Simulation summary

AM05 predicts that BaFe$_2$S$_4$ (space group I4/m, No. 87) (uniaxial strain ε = -1.5% along [001]) has an elastic strain energy of 2.533 meV atom⁻¹ and a longitudinal stress in uniaxial tension (+) or compression (−) of -2.785 GPa. WC gives delafossite cuprous aluminate (space group R$\bar{3}$m, No. 166) ((0001) biaxial strain, ε = -1.6%) an elastic strain energy of 5.827 meV atom⁻¹ and a ⟨σ$_∥$⟩ (tension positive) of -6.127 GPa. PET-OMat-S (machine-learned potential) predicts that MgLa$_2$Ge$_2$ (space group P4/mbm, No. 127) (uniaxial strain ε = -2% along [110]) has an elastic strain energy of 2.636 meV atom⁻¹ and a longitudinal stress in uniaxial tension (+) or compression (−) of -1.579 GPa. SevenNet-l3i5 (machine-learned potential) gives Mg2CdCaSe4 (space group Cm) (+1% biaxial strain in the (001) plane) an elastic strain energy of 0.960 meV atom⁻¹ and a ⟨σ$_∥$⟩ (tension positive) of 0.516 GPa. EAM (force field) gives Ni$_3$CuAl$_4$ (space group R$\bar{3}$m, No. 166) ((0001) biaxial strain, ε = +1%) an elastic strain energy of 1.364 meV atom⁻¹ and a ⟨σ$_∥$⟩ (tension positive) of 1.528 GPa. PET-OMat-S (machine-learned potential) gives Heusler FeCo$_2$In (space group Fm$\bar{3}$m, No. 225) (uniaxial strain ε = -2% along [111]) an elastic strain energy of 4.119 meV atom⁻¹ and a longitudinal stress in uniaxial tension (+) or compression (−) of -5.143 GPa. PET-MAD-S 1.6 (machine-learned potential) predicts that MoGeSi (space group Cmcm, No. 63) ((010) biaxial strain, ε = -2%) has an elastic strain energy of 15.14 meV atom⁻¹ and a ⟨σ$_∥$⟩ (tension positive) of -8.603 GPa. MEAM (force field) predicts that MnCo$_7$ (space group P4/mmm, No. 123) ((001) biaxial strain, ε = +3%) has an elastic strain energy of 7.111 meV atom⁻¹ and a ⟨σ$_∥$⟩ (tension positive) of 3.707 GPa. vdW-DF-cx predicts that ordered MgS$_{0.25}$Se$_{0.75}$ (space group Pm, No. 6) (uniaxial strain ε = -2.4% along [001]) has an elastic strain energy of 1.961 meV atom⁻¹ and a longitudinal stress in uniaxial tension (+) or compression (−) of -0.984 GPa. GGA-PBE predicts that HfMoN$_2$ (space group P$\bar{3}$m1, No. 164) ((0001) biaxial strain, ε = +3%) has an elastic strain energy of 28.56 meV atom⁻¹ and a ⟨σ$_∥$⟩ (tension positive) of 13.23 GPa. SevenNet-l3i5 (machine-learned potential) gives LuGaO3 (space group P63/mmc) (+2.25% shear strain between [0001] and [11-20]) an elastic strain energy of 2.020 meV atom⁻¹ and a shear stress σ$_s$ of 2.372 GPa. PET-OMat-S (machine-learned potential) predicts that SnGeSi$_4$O$_{12}$ (space group C2, No. 5) ((001) biaxial strain, ε = +2%) has an elastic strain energy of 3.276 meV atom⁻¹ and a ⟨σ$_∥$⟩ (tension positive) of 1.799 GPa. PET-MAD-S 1.6 (machine-learned potential) gives Ti$_2$NbTa$_2$C$_5$ (space group R3m, No. 160) ((0001) biaxial strain, ε = -0.5%) an elastic strain energy of 0.776 meV atom⁻¹ and a ⟨σ$_∥$⟩ (tension positive) of -2.266 GPa. GGA-PBE predicts that rhombohedral Mg2AsBr (space group R-3m, no. 166) (+1% biaxial strain in the (10-10) plane, other dimensions held) has an elastic strain energy of 1.312 meV atom⁻¹ and a ⟨σ$_∥$⟩ (tension positive) of 0.932 GPa. AM05 predicts that Cd$_2$ZnS$_3$ (space group I$\bar{4}$m2, No. 119) ((001) biaxial strain, ε = -1.5%) has an elastic strain energy of 2.111 meV atom⁻¹ and a ⟨σ$_∥$⟩ (tension positive) of -0.959 GPa. GGA-PBEsol gives LaScO$_3$ (lanthanum scandate) (space group P6$_3$/mmc, No. 194) (+3% [0001] uniaxial strain, lateral dimensions fixed) an elastic strain energy of 7.873 meV atom⁻¹ and a longitudinal stress in uniaxial tension (+) or compression (−) of 5.900 GPa. GGA-PBE gives GeSiN$_2$O (space group P2$_1$, No. 4) (under biaxial strain of +2.25% in the (100) plane, other dimensions fixed) (remark: doubtful) an elastic strain energy of 10.91 meV atom⁻¹. rigid-ion Morse (force field) predicts that Ba$_3$ZrTi$_2$O$_9$ (space group Cmm2, No. 35) ((100) biaxial strain, ε = +0.8%) (remark: doubtful) has an elastic strain energy of 1.824 meV atom⁻¹ and a ⟨σ$_∥$⟩ (tension positive) of 2.685 GPa. PET-OMat-S (machine-learned potential) gives Li4NbO4 (space group I4/m) (+2% biaxial strain in the (001) plane) an elastic strain energy of 2.978 meV atom⁻¹ and a ⟨σ$_∥$⟩ (tension positive) of 2.373 GPa. WC predicts that Ti$_4$AlN$_3$ MAX phase ((0001) biaxial strain, ε = -1%) has an elastic strain energy of 3.098 meV atom⁻¹ and a ⟨σ$_∥$⟩ (tension positive) of -4.849 GPa. PET-OMat-S (machine-learned potential) predicts that SrNiSnH (space group P4/nmm) (+2.4% biaxial strain in the (100) plane) has an elastic strain energy of 4.663 meV atom⁻¹ and a ⟨σ$_∥$⟩ (tension positive) of 1.632 GPa. EAM (force field) predicts that CuZr (space group Pm-3m) (+2% biaxial strain in the (111) plane) has an elastic strain energy of 9.611 meV atom⁻¹ and a ⟨σ$_∥$⟩ (tension positive) of 4.401 GPa. PET-MAD-S 1.6 (machine-learned potential) predicts that Hf3TiN4 (space group R-3m) (+2.4% biaxial strain in the (10-10) plane) has an elastic strain energy of 16.29 meV atom⁻¹ and a ⟨σ$_∥$⟩ (tension positive) of 9.629 GPa. EAM (force field) gives B11 TiAg (space group P4/nmm) (+1.6% biaxial strain in the (110) plane, other dimensions held) an elastic strain energy of 5.297 meV atom⁻¹ and a ⟨σ$_∥$⟩ (tension positive) of 2.822 GPa. EAM (force field) gives TaW$_5$Mo$_2$ (space group Pm, No. 6) (under biaxial strain of +2% in the (010) plane, other dimensions fixed) an elastic strain energy of 24.89 meV atom⁻¹ and a ⟨σ$_∥$⟩ (tension positive) of 11.84 GPa. SevenNet-0+D3(BJ) (machine-learned potential) gives NaYbS$_2$ (space group R$\bar{3}$m, No. 166) (uniaxial strain ε = +2% along [0001]) an elastic strain energy of 0.164 meV atom⁻¹ and a longitudinal stress in uniaxial tension (+) or compression (−) of 0.121 GPa. PET-MAD-S 1.6 (machine-learned potential) gives ordered Sc$_{0.75}$In$_{0.25}$N (space group C2/m, No. 12) ((001) biaxial strain, ε = -2%) an elastic strain energy of 12.29 meV atom⁻¹ and a ⟨σ$_∥$⟩ (tension positive) of -8.857 GPa. CHGNet 0.3.0+D3(BJ) (machine-learned potential) gives Ca$_2$SnO$_4$ (calcium orthostannate) (space group Pbam, No. 55) ([100], [010] shear strain component = +3.6%) an elastic strain energy of 3.151 meV atom⁻¹ and a shear stress σ$_s$ of 2.136 GPa. PET-OMAD-S (machine-learned potential) predicts that Au$_2$AgSn (space group P$\bar{6}$m2, No. 187) ((0001) biaxial strain, ε = -1%) has an elastic strain energy of 1.208 meV atom⁻¹ and a ⟨σ$_∥$⟩ (tension positive) of -0.893 GPa. GGA-PBE gives InAl2PAs2 (space group Imm2) (+1.2% biaxial strain in the (010) plane) an elastic strain energy of 2.896 meV atom⁻¹ and a ⟨σ$_∥$⟩ (tension positive) of 1.582 GPa. rev-vdW-DF2 gives ordered InSe$_{0.75}$S$_{0.25}$ (space group P3m1, No. 156) ([11$\bar{2}$0], [0001] shear strain component = +6.75%) an elastic strain energy of 2.753 meV atom⁻¹ and a shear stress σ$_s$ of 0.364 GPa. PET-OMat-S+D3(BJ) (machine-learned potential) gives ordered ZnSe$_{0.5}$Te$_{0.5}$ (space group Pm, No. 6) ((001) biaxial strain, ε = -1.5%) an elastic strain energy of 3.964 meV atom⁻¹ and a ⟨σ$_∥$⟩ (tension positive) of -1.738 GPa.